Computed values

SrRuCdH6 [R3m]
functional: DFT-PBEsol
E_form: -0.34 eV/atom

CuInNO [Pmc21]
functional: DFT-PBEsol
density of states within about 0.2 eV of the Fermi energy: 0.561 states/eV per atom

Fr2K2OI2 [I4/mmm]
functional: DFT-PBEsol
remark: doubtful
static dielectric constant: 7.3

BeHg3S4 [I-42m], (001) biaxial strain, ε = +1%
functional: hybrid DFT (HSE06)
remark: without LO-TO splitting
highest phonon wavenumber at q = 0 (without LO–TO splitting): 485 1/cm

ScGeS [P4/nmm]
functional: AM05+U
density of states within about 0.2 eV of the Fermi energy: 0.328 states/eV per atom

MgGePAs [I212121]
functional: DFT (r2SCAN)
atomic volume: 23.3 Å3/atom

Cu2Al2SeS3 [C2], +2% axial strain along [010] at fixed cross-section
functional: hybrid DFT (HSE06)
average nearest-neighbor distance ⟨dNN⟩: 2.309 angstrom
smallest first-neighbour distance of selenium: 2.390 angstrom
longest center-to-vertex distance in the Se coordination polyhedron: 2.475 angstrom

LaHgAsO [P4/nmm]
functional: r2SCAN+rVV10
remark: doubtful: it includes the strain energy of another functional's geometry
E_form: -1.89 eV/atom

YbAgSb [F-43m]
functional: DFT-PBEsol
maximum zone-centre phonon frequency ω_max of the modelled cell: 149.5 1/cm

Mg2SiO4 [Cmc21]
functional: DFT (LDA)
computed Eg^dir: 4.827 eV
measured: Mg2SiO4 (forsterite, Pnma): band gap = 8.8 eV

Zn3CdAt8 [P-3m1]
functional: PET-MAD-S 1.6+D3(BJ) (machine-learned potential)
elastic constant C44: 7.40 GPa
maximum zone-centre phonon frequency ω_max of the modelled cell: 148.1 1/cm
formation energy referenced to the P-3m1 phases of CdAt2 and ZnAt2: 5.320 meV per atom
isotropic Poisson ratio (VRH): 0.304

CaAgAsO4 [Cmcm]
functional: RPA@r2SCAN
E_form: -1.92 eV/atom

Be2Zn3CdSe4Te2 [P1]
functional: DFT (r2SCAN)
static dielectric constant: 9.7

Rb3AuBr2 [Immm]
functional: DFT-PBEsol
atomic volume: 40.3 Å3/atom

Ti2WNi [Fm-3m]
functional: MACE-MPA-0 (machine-learned potential)
incompressibility: 178 GPa

AcAg2BS4 [I222], [100] axis strained uniaxially by -1.2%
functional: hybrid DFT (HSE06)
remark: doubtful
strain-induced change in total energy: 0.731 meV per atom
axial stress under uniaxial loading (tensile positive): -0.987 GPa